DFT results

| crystal | system | method | remark | change in vacuum level on adsorption (after minus before) [eV] |
|---|---|---|---|---|
| H-terminated Si(100)-(2×1) (one H per dimer atom) | reacted SiCl2 (inserted into a surface Si-Si bond), adsorption density 0.85 nm⁻² | r2SCAN on r2SCAN+rVV10 geometries | other products may be lower | 0.28 |
| dried amorphous SiO2, with strained, exposed Si and 1.4 free OH per nm² | reacted SiH(NMe2)3 (split into C4H13N2Si (on O) and C2H6N (on Si)), coverage 0.69 per nm² | r2SCAN on r2SCAN+rVV10 geometries | one small patch, and a learned potential made the glass; the surface is metastable, as it has a lower form; other products may be lower | -0.73 |
| AlN(10-10) with one NH2 on each surface Al atom and one H on each surface N atom | adsorbed product of the step N-AlMeCl* + NH3 → N-AlCl(NH2)* + CH4 (earlier: AlMe2Cl monomer binds at N-H and loses Me as CH4), adsorption density 1.08 nm⁻² | r2SCAN on r2SCAN+rVV10 geometries | the product may have lower forms | 0.39 |
| hydroxylated m-HfO2(-111) with terminal and bridging OH coverages of 2.3 and 2.3 nm⁻² | adsorbed product of the step O-H* + O-HfCl3* → (O)2HfCl2* + HCl (earlier: HfCl4 binds at O-H and loses Cl as HCl), adsorption density 0.76 nm⁻² | r2SCAN on r2SCAN+rVV10 geometries | the product may have lower forms | 0.33 |
| bare amorphous InGaZnO4 substrate | reacted SiCl4 (split into Cl3Si (on O and Zn) and Cl (on Ga)), adsorption density 0.86 nm⁻² | r2SCAN on r2SCAN+rVV10 geometries | one small patch, and a learned potential made the glass; other products may be lower | -0.04 |
| bare amorphous Al2O3 substrate | reacted H2S (split into SH (on Al) and H (on O)), adsorption density 0.90 nm⁻² | r2SCAN on r2SCAN+rVV10 geometries | one small patch, and a learned potential made the glass; other products may be lower | 0.09 |
| bare (100)-oriented germanium surface with asymmetric dimers in a primitive (2×2) pattern | intact adsorbed HfCl4, adsorption density 0.78 nm⁻² | r2SCAN on r2SCAN+rVV10 geometries | - | 0.45 |
| β-Si3N4 (10-10) facet functionalized with NH2 at 4.5/nm² and NH at 4.5/nm² | intact adsorbed HfCl4, adsorption density 0.76 nm⁻² | r2SCAN on r2SCAN+rVV10 geometries | - | 1.78 |
| clean MgO(100) | intact adsorbed NH3, adsorption density 0.71 nm⁻² | r2SCAN on r2SCAN+rVV10 geometries | - | -0.49 |
| hydroxylated m-ZrO2(-111) at a bridging OH coverage of 4.5 nm⁻² | reacted H2O2 (split into HO2 (on Zr) and H (on O)), adsorption density 0.75 nm⁻² | r2SCAN on r2SCAN+rVV10 geometries | other products may be lower | -0.17 |